Calculated properties

strontium copper oxide (SrCu2O3) [Pmmn]; GGA-PBEsol; density of states within about 0.4 eV of the Fermi level: 0.300 states/eV per atom
CaMn2NAs [Cmcm]; GGA-PBEsol (remark: not the ground state); density of states within about 0.4 eV of the Fermi level: 0.677 states/eV per atom; spin polarisation near the Fermi level: -22.46 %; shear modulus (Hill average): 75.36 GPa; Young's modulus (Hill average): 193.7 GPa; highest zone-centre vibration of the computed cell: 755.2 cm⁻¹; largest spin moment on one atom: 1.020 μB
tantalum aluminum carbide (Ta3AlC2) [P63/mmc]; HSE; density of states within about 0.4 eV of the Fermi level: 0.120 states/eV per atom
intermetallic Mg3Y6Cu2Ni [Cmmm]; r²SCAN+rVV10; density of states within about 0.4 eV of the Fermi level: 0.701 states/eV per atom
gold tin telluride (Au2SnTe3) [Cmc21]; SCAN+rVV10; density of states within about 0.4 eV of the Fermi level: 0.397 states/eV per atom
In2TeN [P4/mmm]; DFT-LDA; density of states within about 0.4 eV of the Fermi level: 0.302 states/eV per atom
TiAu3 [Fmmm]; WC; density of states within about 0.4 eV of the Fermi level: 0.726 states/eV per atom
InGa2 [I41/amd]; vdW-DF-cx; density of states within about 0.4 eV of the Fermi level: 0.429 states/eV per atom
intermetallic RuPtAl2 [P4/mmm]; WC; density of states within about 0.4 eV of the Fermi level: 0.204 states/eV per atom
intermetallic HfTaTi3Ir [R3m]; HSE; density of states within about 0.4 eV of the Fermi level: 0.741 states/eV per atom; highest zone-centre vibration of the computed cell: 407.4 cm⁻¹
intermetallic Zr2AgCu [P4mm]; rev-vdW-DF2; density of states within about 0.4 eV of the Fermi level: 0.570 states/eV per atom
intermetallic Pt6SnPb5 [R32]; AM05; density of states within about 0.4 eV of the Fermi level: 0.454 states/eV per atom